DFT results

La2ZnO4 (space group Cmce, no. 64) / HSE06 hybrid DFT / calculated band-gap energy 3.28 eV
Cr2Se2Br (space group Pnma, no. 62) / r2SCAN meta-GGA / volume 22.3 A^3/atom
BaMnO2 (space group Ima2) / r2SCAN meta-GGA / calculated band-gap energy 1.69 eV
LiTaOF4 (space group C2) / r²SCAN+rVV10 / shear modulus G 20 GPa / Young's modulus 50.6 GPa
HgAu2S2 (space group C2/m) / r²SCAN+rVV10 / volume 23.9 A^3/atom
As2SeS2 (space group Cmc2_1, no. 36) / r²SCAN+rVV10 / static dielectric constant ε0 9.5
TlSr2PoO6 (space group P2_1/c, no. 14) / r2SCAN meta-GGA / density 7.50 g cm⁻³ / energy of cohesion 4.33 eV/atom / density of states at the Fermi energy 0.155 per eV per atom
MgAl2S4 (space group I-4, no. 82) / DD-RSH-CAM / calculated DD-RSH-CAM direct–fundamental gap difference Eg,dir − Eg 0.08 eV